Simulation summary

Compound	Symmetry	System	Method	Remark	net spin moment [μB per atom]	expt.
AlNi2Pd	#123	-	AM05+SOC	-	0.15	-
Na2MoBr6	R-3	-4.5% uniaxial strain along [11-20], other dimensions held	LDA	-	0.22	-
GdSc4	I4/mmm	-	PBEsol	-	0.00	-
OsHBr6	#12	under 8 GPa	mBEEF	-	0.00	-
Co2TbB2	#139	-	r2SCAN	not the ground state	1.23	-
Mg2MnHgTe4	P3m1	on the lattice of Mg2CdHgTe4	WC	-	0.62	-
L10 MnIr	#123	under uniaxial strain of +2.25% in the [001] direction, other dimensions fixed	HSE06	-	0.19	-
Ni8Pt2FeMn	#12	-	HISS	-	1.31	-
NiAuO2	#166	-	HSE06	-	0.25	-
Mn2LaGe2N	#65	biaxially strained by +2% in the (001) plane	r2SCAN	-	0.00	-
spinel MgV2O4	Fd-3m	-	optB88-vdW	not the ground state	0.56	-
Ni2CoCa2	#12	-	LDA	not the ground state	0.00	-
Mn2La2O3Te2	#139	biaxially strained by -0.8% in the (100) plane	PBEsol	-	0.00	-
Co2Ag3	R-3m	-	r2SCAN	-	0.76	-
Ni5Co	#187	-	PBEsol	-	0.82	-
FrFeF6	R-3	-	HISS	-	0.38	-
BiOsBa2O6	#148	+1.5% strain applied along the [1-100] axis	rev-vdW-DF2+SOC	not the ground state	0.26	-
Ni2Co2Ru	#12	-	LDA	-	0.82	-
PdNiCo4Y6	#139	-2.4% strain applied along the [100] axis	PBEsol	-	0.12	-
Pb3Co2Mn	#65	-	r2SCAN	-	1.22	-
ilmenite-type NiMnO3	-	biaxially strained by -3% in the (0001) plane	vdW-DF-cx	-	0.20	unstrained NiMnO3 (ilmenite, R-3): saturation moment per atom 0.14 μB (approximate, per formula unit)
NiCeGe3	#42	-	HSE06	-	0.20	-
InCu2Rh3	#123	-	PBEsol	-	0.20	-
ZnCoSr2O2Se2	#156	under uniaxial strain of -1.5% in the [11-20] direction, other dimensions fixed	v2-sregTM	not the ground state	0.37	-